DFT results

With harmonic transition-state theory on optB88-vdW//rev-vdW-DF2, we obtain for MoO(C2H5)Cl3* → MoOCl3* + C2H5* on Mo(110) (remark: the same calculation in rev-vdW-DF2 missed its lab check on barriers; only an estimate, as no saddle converged) a log10 of the forward rate constant in s⁻¹ (200 °C) of 9.3, a log10 of the forward rate constant in s⁻¹ (300 °C) of 9.9, a log10 of the forward rate constant in s⁻¹ (400 °C) of 10.3 and a log10 of the backward rate constant in s⁻¹ (300 °C, per site at unit coverages) of 0.9.
With harmonic transition-state theory on optB88-vdW//rev-vdW-DF2, we obtain for CH3CH2C(ads) → CH3CHC(ads) + H(ads) on the Ru(0001) surface (remark: the same calculation in rev-vdW-DF2 missed its lab check on barriers) a log10 of the forward rate constant in s⁻¹ (200 °C) of 9.1, a log10 of the forward rate constant in s⁻¹ (300 °C) of 9.7, a log10 of the forward rate constant in s⁻¹ (400 °C) of 10.1 and a log10 of the backward rate constant in s⁻¹ (300 °C, per site at unit coverages) of 8.0.
With harmonic transition-state theory on RPBE//rev-vdW-DF2, we obtain for the surface reaction Rh(CH3C(O)CHC(CH2)O)_ads → Rh_ads + CH3C(O)CHC(CH2)O_ads on Rh(111) a log10 of the forward rate constant in s⁻¹ (200 °C) of 4.7, a log10 of the forward rate constant in s⁻¹ (300 °C) of 6.2, a log10 of the forward rate constant in s⁻¹ (400 °C) of 7.2 and a log10 of the backward rate constant in s⁻¹ (300 °C, per site at unit coverages) of 9.6.